First-principles data

| Crystal | Case | Theory | Remark | rms width of the whole ESR spectrum from In, Ga and H hyperfine coupling [mT] | rms EPR linewidth ΔB_rms (whole pattern, In, Ga and H hyperfine structure, top-contributing nucleus left out) [mT] | PR_spin (fraction of cell, ≈170 atoms) |
|---|---|---|---|---|---|---|
| low-density amorphous structure of InGaZnO4 at 5.24 grams per cubic centimetre | O vacancy (charge +1; the missing O was bonded to 2 In and 1 Ga; nearest metals In at 2.4 Å, In at 2.5 Å, Ga at 3.1 Å, Ga at 3.1 Å and In at 3.5 Å) | HSE06 on r2SCAN geometries | not checked against measurements; a learned potential made the glass; this form is never the stable one in HSE06 | 81.9 | 18.1 | 0.031 |